Calculated properties

1. ordered Cd0.5Zn0.5S0.5Se0.5(11-20) surface (No. 160), t_film = 8.1 Å: PBE+D3(BJ) surface formation energy 0.5 J/m2
2. B2FeNi(100) surface (No. 31), t_film = 6.1 Å: r2SCAN meta-GGA (remark: doubtful: it includes the strain energy of another functional's geometry) surface formation energy 3.2 J/m2
3. hexagonal close-packed zirconium(11-20) surface, t_film = 4.8 Å: r2SCAN meta-GGA (remark: doubtful: it includes the strain energy of another functional's geometry) surface formation energy 1.8 J/m2 [measured: Zr (α (hcp), P63/mmc): mean surface energy 1.9 J/m²]
4. PbSnS2 (C2/m), (100) surface, 14.4 Å film: GGA-PBEsol surface formation energy 0.5 J/m2
5. RhPd2 (P-3m1), (0001) surface, 20.2 Å film: r2SCAN meta-GGA (remark: doubtful: it includes the strain energy of another functional's geometry) surface formation energy 1.5 J/m2
6. NiCu3 (Pmmm), (110) surface, 8.2 Å film: DFT-LDA (remark: doubtful: it includes the strain energy of another functional's geometry) surface formation energy 2.0 J/m2
7. ordered In0.5Ga0.5P0.25As0.75(010) surface (No. 8), t_film = 4.1 Å: PET-MAD-S 1.6 (machine-learned potential) surface formation energy 0.5 J/m2
8. B2 YAu (Pm-3m), (110) surface, 7.6 Å film: GGA-PBE surface formation energy 1.0 J/m2
9. ordered Ge0.5Si0.5O2(100) surface (No. 113), t_film = 4.4 Å: GGA-PBE surface formation energy 0.2 J/m2
10. InO3Sc(001) surface (No. 12), t_film = 13.1 Å: BLYP (remark: doubtful: it includes the strain energy of another functional's geometry) surface formation energy 0.6 J/m2
11. ZnZr2 (I4/mmm), (101) surface, 9.5 Å film: GGA-PBE surface formation energy 1.7 J/m2
12. Fe2Ni(110) surface (No. 139), t_film = 5.2 Å: PET-OMat-S (machine-learned potential) surface formation energy 2.5 J/m2